Computed values

Calculations on Cu2CrSe4 (space group I-42m) (at 300 K) with r2SCAN+rVV10 yield a frequency below which heat is carried in 100 nm grains (50%) of 50 cm-1 and a frequency below which heat is carried in 100 nm grains (90%) of 123 cm-1.
Calculations on SrCaGa4O8 (space group Imm2) (absolute temperature 300 K) with r²SCAN yield a frequency below which heat is carried in 100 nm grains (50%) of 73 cm-1 and a frequency below which heat is carried in 100 nm grains (90%) of 302 cm-1.